First-principles data

With r2SCAN+rVV10, we obtain for methoxo(methyl)bis(methylcyclopentadienyl)hafnium adsorbed on a full inhibitor layer of bis(dimethylamino)dimethylsilane (bound by SiMe2(NMe2)2 → SiC6H17N2* + ½ H2; 1.9 per nm²), less one molecule per cell, on bare Ru(0001) (1.57 nm² cell) a minimum C(molecule)–Ru(surface) distance of 2.29 Å, a precursor Hf height above the top non-hydrogen atom of the undisturbed layer of -0.2 Å and a Bader charge of the adsorbate of -0.21 e.